A Pd substitutional in cubic C [#227] (net charge +1, 1 unpaired e⁻, 1E20 defects/cc, free-carrier scattering omitted) was studied in r²SCAN + T-matrix and Boltzmann transport (remark: this method missed its lab check on dopants that give free carriers; leaves out scattering by the defect's spin or reorientation; rough, as its spin state depends on the k-points), where its mean phonon-defect scattering rate from the mass change alone (4 THz) equals 4.5 ns⁻¹, its mean phonon-defect scattering rate from the mass change alone (6 THz) equals 64 ns⁻¹, its mean phonon-defect scattering rate from the mass change alone (8 THz) equals 860 ns⁻¹, its mean phonon-defect scattering rate from the mass change alone (12 THz) equals 120 ns⁻¹, its mean phonon-defect scattering rate from the mass change alone (16 THz) equals 62 ns⁻¹ and its mean phonon-defect scattering rate from the mass change alone (24 THz) equals 76 ns⁻¹.
Ru on B's site in cubic BAs [F-43m] (charge +1, no free-carrier scattering, 1e20 defects/cm³) was studied in HSE06 (partly with r²SCAN force constants) + T-matrix and Boltzmann transport (remark: the same calculation in r2SCAN missed its lab check on dopants that give free carriers; from a small supercell, whose images affect the defect strongly), where its mean phonon-defect scattering rate from the mass change alone (1.5 THz) equals 0.38 ns⁻¹, its mean phonon-defect scattering rate from the mass change alone (2 THz) equals 1.5 ns⁻¹, its mean phonon-defect scattering rate from the mass change alone (3 THz) equals 17 ns⁻¹, its mean phonon-defect scattering rate from the mass change alone (4 THz) equals 100 ns⁻¹, its mean phonon-defect scattering rate from the mass change alone (6 THz) equals 33 ns⁻¹ and its mean phonon-defect scattering rate from the mass change alone (8 THz) equals 33 ns⁻¹.
In-site As in c-In2O3 (In site with S6 symmetry, charge state +2, free-carrier scattering neglected, defect concentration 1 × 10²⁰ cm⁻³) was studied in PBEsol (partly with r²SCAN force constants) + T-matrix and Boltzmann transport (remark: the same calculation in r2SCAN missed its lab check on dopants that give free carriers), where its mean phonon-defect scattering rate from the mass change alone (0.5 THz) equals 0.0020 ns⁻¹, its mean phonon-defect scattering rate from the mass change alone (1 THz) equals 0.032 ns⁻¹, its mean phonon-defect scattering rate from the mass change alone (1.5 THz) equals 0.17 ns⁻¹, its mean phonon-defect scattering rate from the mass change alone (2 THz) equals 0.61 ns⁻¹, its mean phonon-defect scattering rate from the mass change alone (3 THz) equals 7.1 ns⁻¹ and its mean phonon-defect scattering rate from the mass change alone (4 THz) equals 13 ns⁻¹.
Within r²SCAN + T-matrix and Boltzmann transport, Al-site Mn in aluminum nitride AlN (defect charge -1, spin moment 5 μ_B, concentration 1·10²⁰ cm⁻³, neglecting scattering by free electrons and holes) (remark: this method missed its lab check on dopants that give free carriers; leaves out scattering by the defect's spin or reorientation) is found to have a mean phonon-defect scattering rate from the mass change alone (2 THz) of 0.13 ns⁻¹, a mean phonon-defect scattering rate from the mass change alone (3 THz) of 0.81 ns⁻¹, a mean phonon-defect scattering rate from the mass change alone (4 THz) of 3.4 ns⁻¹, a mean phonon-defect scattering rate from the mass change alone (6 THz) of 49 ns⁻¹, a mean phonon-defect scattering rate from the mass change alone (8 THz) of 52 ns⁻¹ and a mean phonon-defect scattering rate from the mass change alone (12 THz) of 40 ns⁻¹.
Si-site Ni in 4H-SiC (4H phase, 1×10²⁰ defects/cm³ on Si h sites, -1 charge state, spin moment 3 μ_B each, excluding scattering by free carriers) was studied in HSE06 (partly with r²SCAN force constants) + T-matrix and Boltzmann transport (remark: the same calculation in r2SCAN missed its lab check on dopants that give free carriers; leaves out scattering by the defect's spin or reorientation; from a small supercell, whose images affect the defect strongly), where its mean phonon-defect scattering rate from the mass change alone (2 THz) equals 0.093 ns⁻¹, its mean phonon-defect scattering rate from the mass change alone (3 THz) equals 0.55 ns⁻¹, its mean phonon-defect scattering rate from the mass change alone (4 THz) equals 2.2 ns⁻¹, its mean phonon-defect scattering rate from the mass change alone (6 THz) equals 29 ns⁻¹, its mean phonon-defect scattering rate from the mass change alone (8 THz) equals 110 ns⁻¹ and its mean phonon-defect scattering rate from the mass change alone (12 THz) equals 48 ns⁻¹.
Within PBEsol (partly with r²SCAN force constants) + T-matrix and Boltzmann transport, Al-site Sr in alpha-Al2O3 [#167] (charge state -1, off-center Sr, free-carrier scattering neglected, defect concentration 1×10²⁰ cm⁻³) (remark: the same calculation in r2SCAN missed its lab check on dopants that give free carriers) is found to have a mean phonon-defect scattering rate from the mass change alone (2 THz) of 0.51 ns⁻¹, a mean phonon-defect scattering rate from the mass change alone (3 THz) of 3.8 ns⁻¹, a mean phonon-defect scattering rate from the mass change alone (4 THz) of 24 ns⁻¹, a mean phonon-defect scattering rate from the mass change alone (6 THz) of 170 ns⁻¹, a mean phonon-defect scattering rate from the mass change alone (8 THz) of 76 ns⁻¹ and a mean phonon-defect scattering rate from the mass change alone (12 THz) of 37 ns⁻¹.
Within r²SCAN + T-matrix and Boltzmann transport, Ga-site Mn in gallium nitride GaN (defect charge -1, spin moment 5 μ_B, concentration 1·10²⁰ cm⁻³, neglecting scattering by free electrons and holes) (remark: this method missed its lab check on dopants that give free carriers; leaves out scattering by the defect's spin or reorientation) is found to have a mean phonon-defect scattering rate from the mass change alone (1 THz) of 0.0020 ns⁻¹, a mean phonon-defect scattering rate from the mass change alone (1.5 THz) of 0.010 ns⁻¹, a mean phonon-defect scattering rate from the mass change alone (2 THz) of 0.034 ns⁻¹, a mean phonon-defect scattering rate from the mass change alone (3 THz) of 0.20 ns⁻¹, a mean phonon-defect scattering rate from the mass change alone (4 THz) of 0.96 ns⁻¹ and a mean phonon-defect scattering rate from the mass change alone (6 THz) of 7.0 ns⁻¹.
Zr-site As in monoclinic ZrO2 [#14] (charge -1, defect conc. 1E20 cm-3, w/o free-carrier scattering) was studied in r²SCAN + T-matrix and Boltzmann transport (remark: this method missed its lab check on dopants that give free carriers; the host's anharmonic force constants fit less well than usual), where its mean phonon-defect scattering rate from the mass change alone (1.5 THz) equals 0.016 ns⁻¹, its mean phonon-defect scattering rate from the mass change alone (2 THz) equals 0.054 ns⁻¹, its mean phonon-defect scattering rate from the mass change alone (3 THz) equals 0.38 ns⁻¹, its mean phonon-defect scattering rate from the mass change alone (4 THz) equals 1.4 ns⁻¹, its mean phonon-defect scattering rate from the mass change alone (6 THz) equals 4.4 ns⁻¹ and its mean phonon-defect scattering rate from the mass change alone (8 THz) equals 4.7 ns⁻¹.
Ge-site B in zinc-blende GeSi (ordered approximant, net defect charge -1 e, 1×10²⁶ defects/m³, e-ph scattering omitted) was studied in PBEsol (partly with r²SCAN force constants) + T-matrix and Boltzmann transport (remark: the same calculation in r2SCAN missed its lab check on dopants that give free carriers; the real, disordered material conducts heat much less well), where its mean phonon-defect scattering rate from the mass change alone (0.5 THz) equals 0.0085 ns⁻¹, its mean phonon-defect scattering rate from the mass change alone (1 THz) equals 0.13 ns⁻¹, its mean phonon-defect scattering rate from the mass change alone (1.5 THz) equals 0.69 ns⁻¹, its mean phonon-defect scattering rate from the mass change alone (2 THz) equals 2.6 ns⁻¹, its mean phonon-defect scattering rate from the mass change alone (3 THz) equals 26 ns⁻¹ and its mean phonon-defect scattering rate from the mass change alone (4 THz) equals 61 ns⁻¹.
Zr on In's site in zinc-blende InAs [F-43m] (charge +1, no free-carrier scattering, 1e20 defects/cm³) was studied in HSE06 (partly with r²SCAN force constants) + T-matrix and Boltzmann transport (remark: the same calculation in r2SCAN missed its lab check on dopants that give free carriers), where its mean phonon-defect scattering rate from the mass change alone (0.5 THz) equals 0.0024 ns⁻¹, its mean phonon-defect scattering rate from the mass change alone (1 THz) equals 0.060 ns⁻¹, its mean phonon-defect scattering rate from the mass change alone (1.5 THz) equals 0.93 ns⁻¹ and its mean phonon-defect scattering rate from the mass change alone (2 THz) equals 3.3 ns⁻¹.
As-site O in aluminum arsenide AlAs (charge state +1, off-center O, free-carrier scattering neglected, defect concentration 1×10²⁰ cm⁻³) was studied in HSE06 (partly with r²SCAN force constants) + T-matrix and Boltzmann transport (remark: the same calculation in r2SCAN missed its lab check on dopants that give free carriers), where its mean phonon-defect scattering rate from the mass change alone (0.5 THz) equals 0.0095 ns⁻¹, its mean phonon-defect scattering rate from the mass change alone (1 THz) equals 0.15 ns⁻¹, its mean phonon-defect scattering rate from the mass change alone (1.5 THz) equals 0.81 ns⁻¹, its mean phonon-defect scattering rate from the mass change alone (2 THz) equals 2.8 ns⁻¹, its mean phonon-defect scattering rate from the mass change alone (3 THz) equals 20 ns⁻¹ and its mean phonon-defect scattering rate from the mass change alone (4 THz) equals 59 ns⁻¹.
Within HSE06 (partly with r²SCAN force constants) + T-matrix and Boltzmann transport, C on O's site in rutile SnO2 [P42/mnm] (charge +4, C relaxed off the site, like an interstitial beside a vacancy, no free-carrier scattering, 1e20 defects/cm³) (remark: the same calculation in r2SCAN missed its lab check on dopants that give free carriers; rough, as a distortion around the defect is nearly unstable) is found to have a mean phonon-defect scattering rate from the mass change alone (1.5 THz) of 0.00076 ns⁻¹, a mean phonon-defect scattering rate from the mass change alone (2 THz) of 0.0022 ns⁻¹, a mean phonon-defect scattering rate from the mass change alone (3 THz) of 0.0089 ns⁻¹, a mean phonon-defect scattering rate from the mass change alone (4 THz) of 0.034 ns⁻¹, a mean phonon-defect scattering rate from the mass change alone (6 THz) of 0.61 ns⁻¹ and a mean phonon-defect scattering rate from the mass change alone (8 THz) of 9.9 ns⁻¹.